Computed values

* ($\bar{1}$11) face of monoclinic-phase HfO$_{2}$ hydroxylated to 2.3 terminal and 2.3 bridging OH nm⁻² with 2.3 coadsorbed H$_{2}$O nm⁻², surface Hf atom (bonded to 8 O; 2.1 Å below the adsorbate-free surface's top heavy atom) beside reacted F2 (split into 2 × F (on Hf)), coverage 0.76 per nm²: r²SCAN on r²SCAN+rVV10 geometries (remark: other products may be lower) ground-state partial charge on Hf from Bader analysis 2.68 e, final-state Bader charge of Hf, including the core-hole charge 2.82 e